DFT results

crystal & symmetry & theory & remark & result \\
\hline
orthorhombic W2B2C & Imm2, no. 44 & PET-MAD-S 1.6 (machine-learned potential) & - & Hill-averaged shear modulus GH 112.3 GPa; Young's modulus E in the Hill approximation 300.7 GPa; highest zone-center phonon frequency of the computed cell 790.8 cm⁻¹; VRH Poisson's ratio 0.339; longitudinal acoustic velocity (polycrystalline average) 5.741 km/s; transverse sound velocity vt of the polycrystalline aggregate 2.834 km/s \\
Cs4K4TeSe3 & I4mm & PET-OMat-S (machine-learned potential) & - & Hill-averaged shear modulus GH 5.67 GPa; Young's modulus E in the Hill approximation 14.85 GPa; highest zone-center phonon frequency of the computed cell 149.6 cm⁻¹; excess enthalpy over a mechanical mixture of P4/nmm CsKSe and P4/nmm CsKTe 5.614 meV per atom; VRH Poisson's ratio 0.310; longitudinal acoustic velocity (polycrystalline average) 2.477 km/s \\
SrYSe2F & P4/nmm & PET-MAD-S 1.6+D3(BJ) (machine-learned potential) & - & Hill-averaged shear modulus GH 15.17 GPa; Young's modulus E in the Hill approximation 41.72 GPa; second-order elastic constant C11 108.2 GPa; second-order elastic constant C12 37.71 GPa; second-order elastic constant C13 36.01 GPa; second-order elastic constant C33 74.97 GPa \\
In5AlN4P2 & P3m1 & PET-OMAD-S (machine-learned potential) & - & Hill-averaged shear modulus GH 32.99 GPa; Young's modulus E in the Hill approximation 89.36 GPa; second-order elastic constant C11 138.1 GPa; second-order elastic constant C12 79.91 GPa; second-order elastic constant C13 73.80 GPa; second-order elastic constant C33 198.8 GPa \\
monoclinic In2SeS & P2/m, no. 10 & PET-OMAD-S (machine-learned potential) & - & Hill-averaged shear modulus GH 17.96 GPa; Young's modulus E in the Hill approximation 44.98 GPa; VRH Poisson's ratio 0.252; longitudinal acoustic velocity (polycrystalline average) 3.053 km/s; transverse sound velocity vt of the polycrystalline aggregate 1.758 km/s; elastic-constant Debye temperature TD 200.6 K \\
MgAs4 & P21/c & GGA-PBEsol & - & Hill-averaged shear modulus GH 26.66 GPa; Young's modulus E in the Hill approximation 67.70 GPa; highest zone-center phonon frequency of the computed cell 293.1 cm⁻¹; VRH Poisson's ratio 0.270; longitudinal acoustic velocity (polycrystalline average) 4.255 km/s; transverse sound velocity vt of the polycrystalline aggregate 2.388 km/s \\
tetragonal Hf5MoFe4 & P4/mmm, no. 123 & PET-OMat-S (machine-learned potential) & - & Hill-averaged shear modulus GH 72.95 GPa; Young's modulus E in the Hill approximation 191.0 GPa; second-order elastic constant C11 298.0 GPa; second-order elastic constant C12 110.4 GPa; second-order elastic constant C13 96.79 GPa; second-order elastic constant C33 299.1 GPa \\
monoclinic InAl5Se5S & Cm, no. 8 & PET-OMAD-S+D3(BJ) (machine-learned potential) & - & Hill-averaged shear modulus GH 21.03 GPa; Young's modulus E in the Hill approximation 53.33 GPa; highest zone-center phonon frequency of the computed cell 452.3 cm⁻¹; VRH Poisson's ratio 0.268 \\
monoclinic Rb2Li2PbO4 & C2/m, no. 12 & MACE-MPA-0 (machine-learned potential) & - & Hill-averaged shear modulus GH 25.60 GPa; Young's modulus E in the Hill approximation 66.77 GPa; VRH Poisson's ratio 0.304; longitudinal acoustic velocity (polycrystalline average) 4.057 km/s; transverse sound velocity vt of the polycrystalline aggregate 2.151 km/s; elastic-constant Debye temperature TD 288.9 K \\
monoclinic HfNb5C4 & C2/m, no. 12 & SevenNet-0 (machine-learned potential) & - & Hill-averaged shear modulus GH 85.04 GPa; Young's modulus E in the Hill approximation 227.4 GPa; VRH Poisson's ratio 0.337; longitudinal acoustic velocity (polycrystalline average) 6.369 km/s; transverse sound velocity vt of the polycrystalline aggregate 3.159 km/s; elastic-constant Debye temperature TD 443.7 K \\
rhombohedral In3Se3S & R-3m, no. 166 & PET-MAD-S 1.6 (machine-learned potential) & - & Hill-averaged shear modulus GH 15.08 GPa; Young's modulus E in the Hill approximation 41.45 GPa; highest zone-center phonon frequency of the computed cell 253.6 cm⁻¹; excess enthalpy over a mechanical mixture of Fd-3m In3S4 and Fd-3m In3Se4 6.403 meV per atom; VRH Poisson's ratio 0.374; longitudinal acoustic velocity (polycrystalline average) 3.713 km/s \\
monoclinic Mo2MnV2Co & C2/m, no. 12 & PET-OMat-S (machine-learned potential) & - & Hill-averaged shear modulus GH 66.77 GPa; Young's modulus E in the Hill approximation 181.8 GPa; highest zone-center phonon frequency of the computed cell 388.1 cm⁻¹; excess enthalpy over a mechanical mixture of R-3m Mo2Mn3Co and R-3m Mo2V3Co -39.48 meV per atom; VRH Poisson's ratio 0.361; longitudinal acoustic velocity (polycrystalline average) 5.998 km/s \\
rhombohedral Pd6Ga6Al2Cd & R-3, no. 148 & MACE-MPA-0 (machine-learned potential) & - & Hill-averaged shear modulus GH 33.92 GPa; Young's modulus E in the Hill approximation 91.50 GPa; highest zone-center phonon frequency of the computed cell 276.2 cm⁻¹; excess enthalpy over a mechanical mixture of P-3m1 Pd2Ga2Al and P-3m1 Pd2Ga2Cd -0.181 meV per atom; VRH Poisson's ratio 0.349; longitudinal acoustic velocity (polycrystalline average) 4.292 km/s \\
V4Pd3 & P6/mmm & MACE-MPA-0 (machine-learned potential) & - & Hill-averaged shear modulus GH 76.85 GPa; Young's modulus E in the Hill approximation 200.3 GPa; second-order elastic constant C11 331.6 GPa; second-order elastic constant C12 123.9 GPa; second-order elastic constant C13 87.55 GPa; second-order elastic constant C33 276.6 GPa \\
tetragonal Au8Al & I4/mmm, no. 139 & PET-OMAD-S (machine-learned potential) & - & Hill-averaged shear modulus GH 19.07 GPa; Young's modulus E in the Hill approximation 55.02 GPa; second-order elastic constant C11 182.9 GPa; second-order elastic constant C12 143.5 GPa; second-order elastic constant C13 152.5 GPa; second-order elastic constant C33 174.3 GPa \\
monoclinic MnBeTe2 & Cm, no. 8 & GGA-PBEsol & not the ground state & Hill-averaged shear modulus GH 19.73 GPa; Young's modulus E in the Hill approximation 52.32 GPa; highest zone-center phonon frequency of the computed cell 455.4 cm⁻¹; largest local magnetic moment (spin contribution) 4.363 μ_B; VRH Poisson's ratio 0.326; longitudinal acoustic velocity (polycrystalline average) 3.865 km/s \\
RbScGeCl6 & P312 & PET-OMat-S+D3(BJ) (machine-learned potential) & - & Hill-averaged shear modulus GH 5.13 GPa; Young's modulus E in the Hill approximation 13.96 GPa; second-order elastic constant C11 33.57 GPa; second-order elastic constant C12 23.84 GPa; second-order elastic constant C13 12.71 GPa; second-order elastic constant C33 13.30 GPa \\
Ti6MoWFe4 & I4/mmm & EAM (force field) & - & Hill-averaged shear modulus GH 64.65 GPa; Young's modulus E in the Hill approximation 170.4 GPa; highest zone-center phonon frequency of the computed cell 296.0 cm⁻¹; excess enthalpy over a mechanical mixture of P4/mmm Ti3MoFe2 and P4/mmm Ti3WFe2 0.438 meV per atom; VRH Poisson's ratio 0.318; longitudinal acoustic velocity (polycrystalline average) 5.753 km/s \\
hexagonal Co4PtNi & P6/mmm, no. 191 & PET-OMat-S (machine-learned potential) & - & Hill-averaged shear modulus GH 72.09 GPa; Young's modulus E in the Hill approximation 192.2 GPa; second-order elastic constant C11 337.4 GPa; second-order elastic constant C12 137.4 GPa; second-order elastic constant C13 103.7 GPa; second-order elastic constant C33 359.7 GPa \\
LuY2Fe3Co6 & R-3m & SevenNet-0 (machine-learned potential) & - & Hill-averaged shear modulus GH 31.79 GPa; Young's modulus E in the Hill approximation 85.93 GPa; second-order elastic constant C11 139.6 GPa; second-order elastic constant C12 73.18 GPa; second-order elastic constant C13 73.18 GPa; second-order elastic constant C33 151.3 GPa \\
wurtzite-stannite Ag2ZnGeS4 & - & PET-OMAD-S (machine-learned potential) & - & Hill-averaged shear modulus GH 20.73 GPa; Young's modulus E in the Hill approximation 56.29 GPa; VRH Poisson's ratio 0.357; longitudinal acoustic velocity (polycrystalline average) 4.413 km/s; transverse sound velocity vt of the polycrystalline aggregate 2.079 km/s; elastic-constant Debye temperature TD 253.1 K \\
rhombohedral InGa2Al3SbP5 & R3, no. 146 & PET-OMAD-S+D3(BJ) (machine-learned potential) & - & Hill-averaged shear modulus GH 36.61 GPa; Young's modulus E in the Hill approximation 94.69 GPa; second-order elastic constant C11 127.9 GPa; second-order elastic constant C12 55.65 GPa; second-order elastic constant C13 41.52 GPa; second-order elastic constant C33 153.5 GPa \\
monoclinic Ba3SrPt4Te4 & C2/m, no. 12 & PET-MAD-S 1.6+D3(BJ) (machine-learned potential) & - & Hill-averaged shear modulus GH 29.27 GPa; Young's modulus E in the Hill approximation 76.29 GPa; highest zone-center phonon frequency of the computed cell 183.6 cm⁻¹; excess enthalpy over a mechanical mixture of P63/mmc BaPtTe and P63/mmc SrPtTe 4.963 meV per atom; VRH Poisson's ratio 0.303; longitudinal acoustic velocity (polycrystalline average) 3.425 km/s \\
orthorhombic Be2CdSe3 & Fdd2, no. 43 & PET-OMAD-S+D3(BJ) (machine-learned potential) & - & Hill-averaged shear modulus GH 33.29 GPa; Young's modulus E in the Hill approximation 86.15 GPa; VRH Poisson's ratio 0.294; longitudinal acoustic velocity (polycrystalline average) 4.662 km/s; transverse sound velocity vt of the polycrystalline aggregate 2.519 km/s; elastic-constant Debye temperature TD 311.6 K \\